Calculations on K2RbSc3Se6 (Cm) with WC yield a calculated band gap E_g of 1.43 eV.
Calculations on LiCaZn₄Ga₂Al₂ (C222) with r2SCAN+D3(BJ) yield a calculated band gap E_g of 0.00 eV.